DFT results

hafnon (HfSiO₄), point defect C(O)
functional: DD-RSH-CAM
zero-phonon line for hole capture in charge state -1: 4.74 eV
reorganisation energy λ for hole capture by a centre of charge -1: 1.16 eV
average phonon energy for hole capture in charge state -1: 74 meV
lower bound on the HR factor for hole capture at charge -1: 15.7
classical NMP hole-capture barrier (initial charge state -1): 2.75 eV
photoluminescence peak energy for radiative recombination of a valence-band hole with the defect in charge state -1: 3.58 eV

substrate-free HfO₂ film 8 cation layers thick, cut parallel to the (001) plane of the tetragonal P42/nmc crystal, indexing cell 3.6 Å × 3.6 Å × 5.2 Å, H₂O uptake of 2 per 25 Å² per side
functional: r2SCAN+rVV10
remark: not checked against measurements; it may have no barrier to the lower form; sensitive to the arrangement of H; only metastable; the k-mesh can miss a band edge
E_vac − E_VBM averaged over both surfaces: 6.47 eV
electron affinity χ (two-surface average): 1.69 eV
computed bandgap energy (counting any surface states): 4.78 eV

five-coordinate site of α-AlF₃(011̄2), ligand transfer F* + SiCl2(CH3)2 → Cl* + SiFCl(CH3)2, which hands Cl to a top Al atom (originally bonded to 5 F), 1.92 nm^2 surface supercell
functional: r2SCAN+rVV10
remark: the ligand ends on another atom
Cl-Al distance in the product between the atoms that were meant to bond: 3.81 Å

Rh(CO)₄ on the (111) surface of rhodium
functional: optB88-vdW//rev-vdW-DF2
remark: the same calculation in rev-vdW-DF2 missed its lab check; a ligand is bound by another atom than usual
E_form using solid Rh and CH₄, H₂O and H₂ gases as references: 4.33 eV

amorphous SiO₂ surface bearing 4.1 OH groups per nm², reaction [C5H13O2Si]* + Ru(chd)(CO)3 → [C5H13O2Si]Ru(chd)(CO)2* + CO (Ru(chd)(CO)3 = tricarbonyl(1,3-cyclohexadiene)ruthenium) at a full inhibitor layer of trimethoxy(propyl)silane (bound by Si(nPr)(OMe)3 + H* → SiC5H13O2* + CH4O; 2.8 per nm²), less one molecule per cell,, simulation cell cross-section 1.45 nm²
functional: r2SCAN+rVV10
remark: not checked against measurements; one patch of a glass that a learned potential made; the slab has a lower form
reaction energy from the separated reactants to the adsorbed products: 0.83 eV

2H-WS₂ (P6₃/mmc, #194), point defect Mo(W), 2H polytype, at the measured lattice, charge 0, atom: S with 1 Mo at 2.40 Å and 2 W at 2.40 Å, 2.4 Å from the defect
functional: PBEsol ΔSCF on r2SCAN geometries
remark: such values missed their lab check, which had only other elements
ΔBE(S 2p) vs. defect-free bulk: -0.05 eV

Ru(PF₃) on CO/Ru(0001) at a precoverage of 5.9 CO/nm², cell cross-section 1.02 nm^2
functional: rev-vdW-DF2
net adsorbate charge (Bader partitioning of the electron density): 0.44 e
work function change upon adsorption, ΔΦ: -0.04 eV
highest harmonic wavenumber of the adsorbate: 838 1/cm

the intermediate in the aqueous cleavage of the Si-Br bond of SiH(SiH3)2-Br (a cluster model of silicon after a halogen's etch) by HF2⁻, 3 further explicit waters, etchant at 1 mol/L, associative path; at this point: adduct
functional: ωB97M-V/SMD//B3LYP-D4
Si(central)–Br(leaving) Wiberg index: 0.30
IAO atomic charge at the Si centre: 0.60 e
IAO-derived partial atomic charge on the Br being displaced: -0.71 e
Wiberg bond order of the new Si–F bond: 0.44

underdense amorphous InGaZnO₄ of density 4.75 g/cm³, O atom (of a hydroxyl; neighbours In at 2.06 Å (which has 4 O), In at 2.30 Å (5 O); H at 0.968 Å; 0.97 Å from the defect) at interstitial H (charge +1; as a hydroxyl; nearest metals In at 2.6 Å, In at 2.6 Å, Zn at 3.7 Å, Zn at 3.7 Å and Zn at 3.8 Å)
functional: r2SCAN ΔSCF
remark: a learned potential made the glass; without the cell's charged background, about 0.2 eV higher per unit of positive charge
ΔBE(O 1s) relative to the O mean in the defect-free film: 1.50 eV

wurtzite GaN with Sc on 16.7% of the cation sites, with the dopants filling whole columns along c, stress-free, Ga40Sc8N48 cell, uniform polarization reversal through the layered hexagonal structure
functional: DFT-PBEsol
remark: not checked against measurements
energy barrier to polarisation reversal, ΔE_b: 322.1 meV per formula unit
total energy change on polarization reversal with the dopant configuration frozen: -0.1 meV per formula unit

Si(111) with top-site H termination (one H per top Si atom) and 0.9 I per nm² substituted for H, reaction H(surface) + 1/2 I2(g) → I(surface) + 1/2 H2(g), 1.15 nm^2 surface supercell
functional: rev-vdW-DF2//r2SCAN+rVV10
remark: r2SCAN+rVV10 missed its lab check on metals
mean reaction energy between zero coverage and this coverage: -1.01 eV

TiAl (P4/mmm), H migration by the interstitial mechanism, no tunneling, in the fastest direction, within the (001) plane, under 1 bar of H2, as if the solution stayed dilute and no compound formed
functional: PBEsol + harmonic transition-state theory on rescaled r2SCAN geometries and vibrations
remark: not checked against measurements; run without spin, though r2SCAN would give the crystal moments
log10 P (permeability in atoms/m/s, T = 800 °C): 17.6

alpha-PtI₄
functional: rev-vdW-DF2
minimum I-I distance: 3.294 Å
d_min(I-Pt): 2.677 Å

5-layer WSe₂ slab with the stacking sequence AbA BcB AbA BcB AbA, sites labeled bottom to top, uppercase for anions and lowercase for cations
functional: DFT (LDA)
remark: not checked against measurements
computed bandgap energy: 0.98 eV

unimolecular decomposition of OsO₂(g) to OsO(g) and O(g)
functional: ωB97M-V//ωB97X-D3(BJ)
remark: not checked against measurements; a ground state's spin is unsure; spin-contaminated; lacks the spin-orbit correction
BDE(0 K): 6.34 eV

bond-breaking step that turns adsorbed CH₂CHC into adsorbed CHCHC plus hydrogen adatom on Al/Sc-terminated Al₃Sc(111)
functional: optB88-vdW//rev-vdW-DF2
remark: not checked against measurements
reaction energy at infinite separation of the adsorbed species: -0.22 eV

W (Im3̄m, #229), pure shear stress on the (001) plane in the [100] direction
functional: RPBE
true shear stress τ at γ = 1.4%: 1.97 GPa
true shear stress τ at γ = 3.5%: 4.89 GPa
true shear stress τ at γ = 7%: 9.86 GPa
true shear stress τ at γ = 10.5%: 14.7 GPa
true shear stress τ at γ = 14%: 19.3 GPa
true shear stress τ at γ = 17.5%: 23.1 GPa

beta-Si3N4 (P63/m), interstitial Si, net spin 0 μB at charge +2 and 1 μB at charge +1
functional: HISS
remark: such values missed their lab check
lattice relaxation energy in charge state +2, starting from the relaxed structure of charge state +1: 0.87 eV
S_HR in charge state +2, from the geometry of charge state +1: 17
effective harmonic phonon energy of the q = +2 potential energy curve in the +2/+1 configuration coordinate diagram: 44 meV
lattice relaxation energy in charge state +1, starting from the relaxed structure of charge state +2: 0.76 eV
S_HR in charge state +1, from the geometry of charge state +2: 25
effective harmonic phonon energy of the q = +1 potential energy curve in the +2/+1 configuration coordinate diagram: 24 meV

otherwise H-covered diamond(001)-2×1, reaction Cl* + H* → HCl(g) (recombinative desorption) at the two atoms of one dimer (C-Cl and C-H), 1.01 nm² cell
functional: r2SCAN+rVV10
remark: this method missed its lab check on barriers; the products lie above the transition state; the saddle covers only part of the step
forward activation energy: 2.67 eV
energetic span δE, max(E_j − E_i) with state j after state i, desorption included: 3.23 eV

scandium–bromine neutral-atom pair in isolation, lowest-lying electronic state obtained
functional: scalar-relativistic r2SCAN
HOMO level at 0.25 Å separation: -4.45 eV
HOMO level at 0.3 Å separation: -4.08 eV
HOMO level at 0.35 Å separation: -3.90 eV
HOMO level at 0.4 Å separation: -4.17 eV
HOMO level at 0.45 Å separation: -5.30 eV
HOMO level at 0.5 Å separation: -5.01 eV

amorphous Al2O3 with 7.2 OH per nm², reaction O-H* + Hf(NMe2)4 → O-Hf(NMe2)3* + HNMe2 (Hf(NMe2)4 = tetrakis(dimethylamido)hafnium) at a full inhibitor layer of bis(dimethylamino)dimethylsilane (bound by SiMe2(NMe2)2 + H* → SiC4H12N* + C2H7N; 1.8 per nm²), less one molecule per cell,, 1.11 nm² cell, gas at 10 Pa
functional: transition-state theory on ωB97M-V//r2SCAN+rVV10
remark: not checked against measurements; crowded by its periodic images; one patch of a glass that a learned potential made; the slab has a lower form; with estimated vibrations
base-10 logarithm of the unimolecular rate constant from the adsorbed state in s⁻¹ at 250 °C: 13.0

a-MgSiO₃, reaction Si-O + NH3 → Si-NH2 + H-O of one molecule with one Si-O bond, at one 1.62 Å bond picked as typical, with the attacked Si bonded to 4 O, and the leaving O to 1 Si and 3 Mg at angles of 80°, 128° and 139° to the bond, with the molecule beside it, before it reacts
functional: r2SCAN+rVV10
remark: a learned potential made the glass; other bonds change too
r(Si_attacked–O_leaving): 1.64 Å
d(Si–N) between the attacked atom and the N from the molecule: 2.99 Å
distance between the N of the molecule and the transferred H: 1.02 Å
distance d(O–H) between the leaving and transferred atoms: 3.62 Å

elementary step MoOF* + * → MoO* + F* on Mo(111)
functional: rev-vdW-DF2
remark: this method puts whole depositions too far uphill
reaction energy at infinite separation of the adsorbed species: 0.26 eV

substitutional Ti at the Al site of the Σ5 (310)[001] symmetric tilt grain boundary in CsCl-type RhAl, 1 solute atom per 0.84 nm²
functional: DFT (r2SCAN)
remark: not checked against measurements
Rice-Wang strengthening energy per solute atom (positive = strengthening, negative = embrittling), solute in its most stable site on either fracture surface: -0.07 eV
Δ(2γ_int), solute at its most stable site on either fracture surface: -0.01 J/m²
surface binding energy of the solute with respect to a substitutional site in bulk RhAl, most stable site on either fracture surface, negative for binding: -0.46 eV